1. a-InZnO (In:Zn = 1:5), O atom (bonded to 2 In and 2 Zn; 3.01 Å from the defect) at an O vacancy holding two H (charge 0; as two H on metals; the missing O was bonded to 3 In; nearest metals In at 2.0 Å, In at 2.3 Å, In at 2.8 Å, Zn at 3.5 Å and Zn at 3.6 Å): HSE06 on r2SCAN geometries (remark: such values missed their lab check; a learned potential made the glass) nuclear quadrupole coupling constant C_Q of ¹⁷O -0.99 MHz
2. Sn_Mo with an adjacent S vacancy in freestanding single-layer 2H-MoS₂: hybrid DFT (HSE06) (remark: a charge is only barely stable; such values missed their lab check) (1−/2−) charge transition level above the VBM 2.20 eV, (1−/2−) charge transition level below the CBM 0.03 eV, (-1/-2) charge transition level relative to the vacuum level -4.18 eV
3. amorphous InGaZnO₄, In atom (bonded to 6 O; 3.64 Å from the defect) at an O vacancy (charge 0; the missing O was bonded to 1 In, 1 Ga and 1 Zn; nearest metals Ga at 1.7 Å, Zn at 1.8 Å, In at 2.4 Å, Zn at 3.2 Å and In at 3.4 Å): LAK on r2SCAN geometries (remark: such values missed their lab check, which had only other elements; a learned potential made the glass) indium-115 quadrupolar coupling C_Q -118 MHz
4. Mg+Ta co-substituted ZrO₂ with the tetragonal P42/nmc structure (cation-site fractions: 3.12% Mg, 6.25% Ta), 0 GPa, Zr₂₉Ta₂MgO₆₄ quasirandom supercell, single configuration: r2SCAN+rVV10 (remark: not checked against measurements) mean optical dielectric constant 5.08
5. pair of neutral Br and Pd atoms in vacuum, energy: CM frame, scattering: classical, potential: repulsive part, state: lowest found: scalar-relativistic MP2 (remark: not checked against measurements) σm at 100 eV 4.49 Å², σm at 300 eV 2.95 Å², σm at 1000 eV 1.65 Å²
6. TiSi2 in Fddd, (113) surface, outer planes as cut: Si/Si/Si/Si at depths of 0.0/0.6/0.8/1.4 Å, axes: 4.8 × 8.3 × 8.5 Å: optB88-vdW//rev-vdW-DF2 (remark: not checked against measurements; in this method the crystal is unstable against its neighbouring phases) surface formation energy (at mid-range chemical potentials) 1.86 J m-2
7. pair of neutral Rb and W atoms in vacuum, lowest potential curve found, separated-atom asymptote set to zero: scalar-relativistic ωB97M-V (remark: not checked against measurements; lacks spin-orbit coupling, which matters here) V(r = 1.8 Å) 8.739 eV, V(r = 2 Å) 3.805 eV, V(r = 2.2 Å) 1.441 eV, V(r = 2.4 Å) 0.168 eV, V(r = 2.6 Å) -0.585 eV, V(r = 2.8 Å) -1.027 eV
8. a-InZnO (In:Zn = 1:2), O atom (neighbours Zn at 2.09 Å (which has 4 O), In at 2.10 Å (5 O), In at 2.12 Å (6 O), Zn at 2.16 Å (4 O); 2.45 Å from the defect) at an O vacancy holding one H (charge -1; as H on metal; the missing O was bonded to 1 In and 2 Zn; nearest metals Zn at 1.8 Å, Zn at 2.0 Å, In at 2.2 Å, In at 3.2 Å and Zn at 3.3 Å): LAK on r2SCAN geometries (remark: such values missed their lab check; a learned potential made the glass; it may ionize in a larger cell; metals trap two of the electrons, and in HSE06 such forms are almost never as stable as charge +1; the sign means little, as η is near 1) nuclear quadrupole coupling constant C_Q of ¹⁷O -1.38 MHz, asymmetry parameter of the nuclear quadrupole interaction 0.99
9. hexagonal YRh₅ in P6/mmm, No. 191, structure optimized with r2SCAN: HSE06 + Boltzmann transport with a constant mean free path (remark: the same calculation in r2SCAN missed its lab check) initial slope dρ_H/dB of the ordinary Hall resistivity for B ∥ a at 295 K (negative if electron-like) 0.323 ×10⁻¹⁰ m³/C, low-field ordinary RH (295 K, H ∥ c) 1.18 ×10⁻¹⁰ m³/C, orientationally averaged weak-field ordinary Hall coefficient at 295 K 0.607 ×10⁻¹⁰ m³/C
10. alpha-Mg, structure optimized with r2SCAN: PBEsol + Boltzmann transport with a constant relaxation time (remark: the same calculation in r2SCAN missed its lab check on Hall coefficients for a constant mean free path; a component's sign depends on the scattering that is assumed) initial slope dρ_H/dB of the ordinary Hall resistivity for B ∥ a at 295 K (negative if electron-like) -0.378 ×10⁻¹⁰ m³/C, low-field ordinary RH (295 K, H ∥ c) -0.728 ×10⁻¹⁰ m³/C, orientationally averaged weak-field ordinary Hall coefficient at 295 K -0.494 ×10⁻¹⁰ m³/C
11. gas-phase reaction e + C₂F₅I → CF₂ICF₂ + F⁺ + 2e, parent molecule: pentafluoroiodoethane: B2GP-PLYP-D3(BJ)//ωB97X-D3(BJ) (remark: this method's mean absolute error is over its lab check's limit) thermodynamic threshold (T = 0 K) 22.49 eV
12. the reaction Ru(CH3)(Cp)* → Ru(Cp)* + CH3* on Ru(0001): r2SCAN+rVV10//rev-vdW-DF2 (remark: this method puts whole depositions too far uphill) ΔE of reaction with adsorbates at infinite separation -0.51 eV
13. ZnO, Hᵢ–Hᵢ complex, C3v-symmetric defect, net charge 0: PBEsol at r2SCAN's lattice bond length r(H–H) in the defect center 0.771 angstrom
14. interstitial oxygen near the interface between amorphous Al₂O₃ and the underlying amorphous InGa₃Zn₂O₈, 6.4 Å into the amorphous InGa3Zn2O8 from interface 2, bonded to 1 O at charge +2, bonded to 1 Ga + 2 In + 1 Zn at charge -2: hybrid DFT (HSE06) (remark: one site in one model; the defect moves or rebonds away from this site; this method missed its lab check) Hubbard U of the defect level, U_eff, with q = +1 as the middle charge state 0.20 eV, Hubbard U of the defect level, U_eff, with q = 0 as the middle charge state 1.09 eV, Hubbard U of the defect level, U_eff, with q = -1 as the middle charge state -1.20 eV
15. one Ru atom on free-standing monolayer 1H-MoS₂ with one S vacancy in the top face, under 2% biaxial tensile strain: rev-vdW-DF2 on r2SCAN+rVV10 geometries (remark: the same calculation in r2SCAN+rVV10 missed its lab check) −ΔE_ads at the most stable site, relative to the free atom 5.14 eV, relative energy of the permeation transition state (reference: isolated atom) -2.22 eV, energy of the lowest-energy site referenced to the adatom on the pristine sheet -1.85 eV, energy difference between the penetration transition state and an adatom on the pristine sheet, positive if the transition state is higher 1.07 eV
16. pristine TiN(100), reaction RuCp2 → C10H9Ru* + H* (by C-H scission, with the H going to the surface's N; RuCp2 = bis(cyclopentadienyl)ruthenium) at a full inhibitor layer of acetic acid (bound by AcOH → C2H3O2* + ½ H2; 5.6 per nm²), A = 1.78 nm², P = 10 Pa: transition-state theory on rev-vdW-DF2//r2SCAN+rVV10 (remark: not checked against measurements; a higher saddle may lie on the way; a product has no bond to the surface, and might desorb; with estimated vibrations) log10 kr (reverse reaction, kr in s⁻¹) at 250 °C 6.0